DFT results

HSE predicts that RuNiGaAl [Pmmm] has a B_0 of 205 GPa.
HSE06+D3(BJ) gives In2Ga2SSe3 [Pm] a B_0 of 34 GPa.
MACE-MPA-0 (machine-learned potential) gives Ba2BO3Cl [P-3m1] a B_0 of 43 GPa.
PET-OMat-S (machine-learned potential) predicts that Ti2PdSi2 [P4/mbm] has a B_0 of 152 GPa.
MACE-MPA-0 (machine-learned potential) predicts that HfNbBN [R3m] has a B_0 of 227 GPa.
GGA-PBEsol gives AgAl7 [Cmmm] a B_0 of 87 GPa.
rVV10 predicts that ordered Sn0.5Ge0.5As [Cm] has a B_0 of 35 GPa.
GGA-PBEsol gives Zr2V2CN [P2/m] a B_0 of 182 GPa.
GGA-PBEsol gives BaCu2 [P6/mmm] a B_0 of 46 GPa.
PET-OMat-S (machine-learned potential) gives Ti4InGeN2 [P-6m2] a B_0 of 144 GPa.
MACE-MPA-0+D3(BJ) (machine-learned potential) predicts that In5GaAs3PSb2 [P1] has a B_0 of 56 GPa.
PET-OMAD-S (machine-learned potential) gives In4Al3N6As [R3m] a B_0 of 128 GPa.
GGA-PBEsol predicts that Sr2InRh3O8 [R3m] has a B_0 of 126 GPa.
GGA-PBEsol predicts that CaSn2Sb [P4/mmm] has a B_0 of 51 GPa.
HSE06+D3(BJ) predicts that Hf2NbTe6 [P-31m] has a B_0 of 43 GPa.
GGA-PBEsol predicts that In4NP2As [P3m1] has a B_0 of 70 GPa.